Formula & Symmetry & Case & Theory & Electron work function [eV] \\
\hline
SnIn6Ba2(10-10) surface & P-3m1 & 11.7 Å thin film & r²SCAN+SOC & 2.98 \\